r²SCAN+rVV10 run on Ge(100)-(2×1), with one OH and one H on each dimer, and every OH on the same side of the row, after replacing 3.1 OH per nm² by F, 1.28 nm² cell (remark: from a provisional projection) finished: ⟨ICOHP⟩ of intact Ge–Ge back bonds, before modification, surface Ge sites taking up 1 added F = -5.08 eV, average back-bond ICOHP to Ge after surface modification (unbroken bonds, surface Ge with 1 added F) = -5.14 eV